First-principles data

pristine (001) facet of m-HfO₂, surface Hf atom (bonded to 6 O; 0.8 Å below the adsorbate-free surface's top heavy atom) beside intact adsorbed HCOOH, adsorbed at a surface density of 0.95 × 10¹⁴ per cm²; PBEsol ΔSCF on r2SCAN+rVV10 geometries (remark: its lab check passed, but had no case like this; the surface is metastable, as it has a lower form; its calibration, in a metal, may not carry over; at best metastable, as a reacted form is lower; a bond of the surface opens; less sure for a transition metal in a compound); core-level Hf 4f7/2 binding energy (from the vacuum level of the adsorbate-free surface, calibrated to one measured line) 21.95 eV